First-principles data

r²SCAN+rVV10 predicts that LaInSb2 (P4/mmm) has a R(450 nm) of 55 %, a R(550 nm) of 60 %, a R(633 nm) of 67 % and a R(650 nm) of 69 %. DFT-r2SCAN gives Zr4C2Te (#166) a R(450 nm) of 34 %, a R(550 nm) of 37 %, a R(633 nm) of 45 % and a R(650 nm) of 47 %.